Simulation summary

rutile MgF2 (P42/mnm), substitutional Pb on the Mg site (Pb(Mg))
functional: HSE
distance from the Pb atom to its nearest neighbour, F (charge +2): 2.04 Å
displacement of the Pb atom from the lattice site (charge +2): 0.00 Å
distance from the Pb atom to its nearest neighbour, F (charge +1): 2.17 Å
displacement of the Pb atom from the lattice site (charge +1): 0.02 Å
distance from the Pb atom to its nearest neighbour, F (charge 0): 2.28 Å
displacement of the Pb atom from the lattice site (charge 0): 0.21 Å